Simulation summary

1. PdRu6Ta5 in Immm, orthorhombic: r2SCAN formation energy -0.39 eV/atom
2. Sn2CuMgLa in I-4m2, tetragonal: r2SCAN density of states at the Fermi level 0.55 per eV per atom
3. MnZnCsCl5 in C2/c, monoclinic: r²SCAN+U+rVV10 volume 27.8 A^3/atom
4. PuCaNa2F8 in I-4m2, tetragonal: r²SCAN+U on-site magnetic moment m_Pu 3.58 μB